Q: What does PBEsol give for the Cr–vacancy pair in fcc nickel (in the lowest form on its migration path)?
A: The solute local moment is -1.6 μB and the total magnetization change on defect formation is -5.7 μB.

Q: What does PBEsol give for Pt on Ti's site next to a vacancy of Ti in alpha-Ti (P63/mmc) (in the lowest form on its migration path)?
A: The solute local moment is 0.0 μB and the total magnetization change on defect formation is 0.0 μB.